Calculated properties

Formula	Symmetry	Theory	Remark	Formation energy [eV/atom]
CaAuZn2Pb	I4mm, No. 107	r2SCAN+SOC	-	-0.39
MgBeGe2As4	I-4	r2SCAN+rVV10+SOC	-	-0.25
Ag3BiTe4	C2/m	TM	doubtful: it includes the strain energy of another functional's geometry	-0.03
SrPdBr6	R-3m	rev-vdW-DF2	-	-1.16
HfAg	Pmma, No. 51	r2SCAN meta-GGA	-	0.11
Mn2RhB2	Cmmm, No. 65	mBEEF	-	-0.38
TaAu3	Pmmn, No. 59	r2SCAN meta-GGA	-	-0.02
TiV2C2	R-3m	SG4	-	-0.69
SnZn4Se2Te3	R3m, No. 160	DFT-LDA	doubtful: it includes the strain energy of another functional's geometry	-0.17
LaSc2NC2	P-3m1, No. 164	WC	-	-0.59
Ti4PN2S	P-6m2, No. 187	r2SCAN meta-GGA	-	-1.68
FrLiMgTeSe	C2221	DFT (PBEsol)	-	-1.15
LaAl2C2	P-3m1, No. 164	r2SCAN+D3(BJ)	-	-0.40
Sc3WO	Pm-3m, No. 221	HSE06 hybrid DFT	doubtful: it includes the strain energy of another functional's geometry	-1.04
Al3P2As	Imm2	PET-OMat-S (machine-learned potential)	-	-0.58
Sn2TeSe6	C2/m, No. 12	rVV10	-	-0.19
Mo2S2SeTe	P3m1	r2SCAN+rVV10	-	-0.53
Fr2RbH3	I4/mmm	DFT (PBEsol)	-	-0.13
Ti4SnGeAs2Te4	I-42m, No. 121	DFT-LDA	-	-0.61
Al4Ga	I4/m, No. 87	HSE06 hybrid DFT	-	0.03
Mg4SSe2Te	Pmm2, No. 25	DFT (PBEsol)	-	-1.15
Sr2NiO2F2	I4/mmm, No. 139	BLYP	doubtful: it includes the strain energy of another functional's geometry	-2.81
ZrSn6	Fm-3m	MACE-MPA-0 (machine-learned potential)	-	-0.04
CoPt7	Fm-3m, No. 225	HSE06 hybrid DFT	doubtful	-0.25